r²SCAN predicts that interstitial S diffusion in tetragonal MoSi$_{2}$ (I4/mmm) (rate-limiting transition state for 3D diffusion, S with 4 Si and 4 Mo neighbors) has a S Bader charge of -1.93 e and a S Bader volume of 16.6 Å^3.
r²SCAN predicts that a Mo–C defect pair (Mo$_{W}$–C$_{S}$) in 2H-WS$_{2}$ (2H, expt. lattice, 0 charge state) has an average Bader charge of 2 S atoms 3.9 Å from the defect center of -0.70 e, an average Bader charge of 2 W atoms 4.0 Å from the defect center of 1.39 e and an average Bader charge of 2 S atoms 4.1 Å from the defect center of -0.69 e.
r²SCAN predicts that a S–Be defect pair (S$_{O}$–Be$_{Ga}$) in beta-Ga$_{2}$O$_{3}$ (charge +1, on the Ga site with 4 O at 1.84 to 1.87 Å and the O site with 3 Ga at 1.84 to 1.94 Å, atom: S with 1 O at 1.71 Å, 1 Be at 2.14 Å and 2 Ga at 2.34 to 2.61 Å, part of the defect) has a ground-state q$_{Bader}$(S) of -0.14 e.
r²SCAN predicts that a S–C defect pair (S$_{P}$–C$_{P}$) in InP (charge 0, atom: S with 4 In at 2.63 to 2.75 Å, part of the defect) has a ground-state q$_{Bader}$(S) of -0.89 e.
r²SCAN gives an additional S atom in a-Ta$_{2}$N (one cell, ground-state site, nearest neighbors Ta at 2.57, 2.57, 2.58, 2.62, 2.66 and 2.66 Å) (remark: a most stable site has a host atom moved to another place, and a lower one may have been missed; a learned potential made the glass) a net Bader charge of the sulfur atom of -1.30 e, an approx. partial volume V_S of 11.1 Å^3 and a maximum atomic displacement in the host (occurring for Ta) of 2.89 Å.
r2SCAN on r2SCAN+rVV10 geometries predicts that an S atom (in F3S, which has no bond to the surface; bonded to 3 F) of reacted SF6 (split into F3S (with no bond to the surface) and 3 × F (on Ga)) on bare GaAs(110) (coverage 0.74 per nm²) (remark: other products may be lower; less sure, as electrons probably drifted into a level that the hole pulls down; a charge-transfer final state, so the main line may lie higher) has a final-state Bader charge of S, including the core-hole charge of 2.04 e and a number of electrons gained by the adsorbate on core-hole formation from Bader analysis, which overestimates the charge transfer of 0.75.
r2SCAN on r2SCAN+rVV10 geometries gives an S atom (in C6H17HfN2S; bonded to H and Hf; accepting an H bond from O) of the adsorbed product of the step O-Hf(NEtMe)3* + H2S → O-Hf(NEtMe)2(SH)* + HNEtMe (earlier: Hf(NEtMe)4 binds at O-H and loses NEtMe as HNEtMe) on α-cristobalite SiO2(101) with 4.9 single silanols per nm² (coverage 0.61 per nm²) (remark: the product may have lower forms) a Bader atomic charge q(S) in the electronic ground state of -0.55 e, a final-state Bader charge of S, including the core-hole charge of -0.30 e and a number of electrons gained by the adsorbate on core-hole formation from Bader analysis, which overestimates the charge transfer of 0.14.